DFT results

HSE06 predicts that SnPb5O8 in P-1, No. 2 has an electron effective mass m* of 0.81 m₀.
TASK predicts that ordered Bi2Sn0.5Si0.5O5 in Cm, No. 8 has an electron effective mass m* of 0.74 m₀.
PBEsol gives Li2PbGeS2Se2 in P2, No. 3 an electron effective mass m* of 0.34 m₀.
r²SCAN gives AgP3O8 in C2/m, No. 12 an electron effective mass m* of 0.55 m₀.